- hexagonal TaBe3N3 (space group P6_3/mmc), (10-10)-oriented surface: r2SCAN specific surface energy 1.5 J/m^2
- ZnH(OH) (space group P213), (110) surface: r2SCAN specific surface energy 0.2 J/m^2
- orthorhombic B2AsP (space group Cmmm), (310)-oriented surface: r2SCAN specific surface energy 1.3 J/m^2
- triclinic Sn5PdSr12O24 (space group P-1), (120)-oriented surface: r2SCAN specific surface energy 1.1 J/m^2
- AcSnGe (space group Cmcm), (151) surface: LDA specific surface energy 0.7 J/m^2
- RbKPbSnBr2Cl4 (space group P-1), (1-30) surface: r2SCAN+rVV10 specific surface energy 0.3 J/m^2
- rhombohedral ordered Cd0.5Zn0.5Te0.5Se0.5 (space group R3m), (01-15)-oriented surface: r2SCAN+rVV10 (remark: may be polar) specific surface energy 0.6 J/m^2
- tetragonal Ta2Se (space group P4/nmm), (001)-oriented surface: r2SCAN+rVV10 specific surface energy 0.3 J/m^2